Simulation summary

Pca2_1 ZrO$_2$ (111) slab in vacuum (8 cation layers), polar axis c, bare | r2SCAN+rVV10 (remark: not checked against measurements) | layer-resolved ECoN, cation layer 7 from the positive (P+) polar surface: 6.6 | layer-resolved ECoN, cation layer 8 from the positive (P+) polar surface: 5.6
unsupported (210) nanosheet of 16 cation layers taken from cubic rock-salt MgO (Fm-3m), 2×1 cell, with 2 H2O taken up on each face per 39 Å² cell | r2SCAN+rVV10 (remark: not checked against measurements) | effective coordination number (ECN) in cation layer 7 from the surface, top and bottom averaged: 6.0 | effective coordination number (ECN) in cation layer 8 from the surface, top and bottom averaged: 6.0
Pca2_1 HfO$_2$ (011) slab in vacuum (8 cation layers), polar axis c, with 3 HF taken up on each face per 37 Å² cell | r2SCAN+rVV10 (remark: not checked against measurements) | layer-resolved ECoN, cation layer 7 from the positive (P+) polar surface: 6.7 | layer-resolved ECoN, cation layer 8 from the positive (P+) polar surface: 6.5
a free-standing (001) film of 8 cation layers cut from polar orthorhombic (Pca21) Hf0.5Zr0.5O2, polar axis c, Hf and Zr in alternate planes, bare, faces named by its polarization as cut | r2SCAN+rVV10 (remark: not checked against measurements; the film left that phase as it relaxed, and what it became depends on the search) | layer-resolved ECoN, cation layer 7 from the positive (P+) polar surface: 5.8 | layer-resolved ECoN, cation layer 8 from the positive (P+) polar surface: 4.8
unsupported (010) thin film of β-phase (C2/m) Ga$_2$O$_3$ with a thickness of 10 cation layers, indexed on a 12.2 × 3.0 × 5.8 Å cell, with 2 × (O replaced by 2 F) on each face per 69 Å² cell | r2SCAN+rVV10 (remark: not checked against measurements) | effective coordination number CN_eff for cation plane 7, starting from the termination with the higher vacuum level: 4.9 | effective coordination number CN_eff for cation plane 8, starting from the termination with the higher vacuum level: 4.8 | effective coordination number CN_eff for cation plane 9, starting from the termination with the higher vacuum level: 4.9 | effective coordination number CN_eff for cation plane 10, starting from the termination with the higher vacuum level: 4.4
a free-standing (11-20) film of 10 cation layers cut from wurtzite (P63mc) ZnO, with 2 H2O taken up on each face per 29 Å² cell | r2SCAN+rVV10 (remark: not checked against measurements; sensitive to the arrangement of H) | effective coordination number CN_eff for cation plane 7, starting from the termination with the higher vacuum level: 4.0 | effective coordination number CN_eff for cation plane 8, starting from the termination with the higher vacuum level: 4.0 | effective coordination number CN_eff for cation plane 9, starting from the termination with the higher vacuum level: 4.0 | effective coordination number CN_eff for cation plane 10, starting from the termination with the higher vacuum level: 3.9
freestanding rutile-type TiO$_2$ (P42/mnm) nanosheet with (001) faces and a thickness of 10 cation layers, 2×2 cell, with 12 H2O taken up on each face per 84 Å² cell | r2SCAN+rVV10 (remark: not checked against measurements; some molecules are loosely bound and turn easily; sensitive to the arrangement of H) | effective coordination number CN_eff for cation plane 7, starting from the termination with the higher vacuum level: 6.0 | effective coordination number CN_eff for cation plane 8, starting from the termination with the higher vacuum level: 5.9 | effective coordination number CN_eff for cation plane 9, starting from the termination with the higher vacuum level: 5.8 | effective coordination number CN_eff for cation plane 10, starting from the termination with the higher vacuum level: 5.5